Q: What does HSE06+D3 give for Mo1 S2 Se2 W1 [C2/m]?
A: The lattice constant a is 26.66 Å, the lattice constant b is 3.204 Å, the lattice constant c is 5.551 Å, the density is 7.187 g/cm³, the mean distance to the nearest neighbour is 2.427 Å and the β of the conventional cell is 102.0 °.

Q: What does r²SCAN give for a Sb-on-N substitution (SbN) in As1 In4 N1 P2 [Pmm2] (1 of 4 replaced)?
A: The lattice constant a is 4.110 Å, the lattice constant b is 8.252 Å, the lattice constant c is 5.792 Å, the mean distance from the doped site to its 4 nearest neighbours is 2.772 Å and the change in volume per atom is 5.032 %.

Task: estimate the r²SCAN result for Cl4 Cs2 I2 Te1 [I4/mmm].
Answer: lattice constant a 8.001 Å, lattice constant c 10.61 Å, density 3.859 g/cm³, mean distance to the nearest neighbour 2.939 Å and mean distance from Cs to its 12 nearest neighbours 3.928 Å

Q: What does r²SCAN give for Cu3 Ni1 Sc4 [P4/mmm]?
A: The lattice constant a is 3.198 Å and the lattice constant c is 12.98 Å.